Computed values

Task: estimate the LDA on r2SCAN+rVV10 geometries result for an unsupported (111) nanosheet comprising 5 cationic layers of m-ZrO2 (P21/c) (49 Å² surface cell, 4 × (one O swapped for 2 F) on each of the top and bottom faces) (remark: not checked against measurements).
Answer: surface energy (mean of both faces, relative to the crystal and free HF and H2O at 0 K) -0.88 J/m², energy relative to the bulk monoclinic (P21/c) phase and free HF and H2O at 0 K -272.0 meV per cation, energy change from the bare film (per O replaced by 2 F, taking up HF and giving off H2O, negative if favorable) -1.851 eV and magnitude of the difference between its faces' vacuum levels 0.00 eV

Task: estimate the r2SCAN on r2SCAN+rVV10 geometries result for a substrate-free HfO2 film with a thickness of 8 cation layers, cut parallel to the (101) plane of the polar Pca21 crystal (polarization along c, per 36 Å² cell: 4 H2O on each side, 1 H⁺ removed from the positive side and added to the negative side) (remark: not checked against measurements).
Answer: surface energy (mean of both faces, relative to the crystal and free H2O at 0 K) -0.50 J/m², energy relative to the bulk monoclinic (P21/c) phase and free H2O at 0 K -79.5 meV per cation, energy of the crystal that it was cut from relative to the bulk monoclinic (P21/c) phase 61.7 meV per cation and energy change from the bare film (per cell, taking up H2O, negative if favorable) -11.792 eV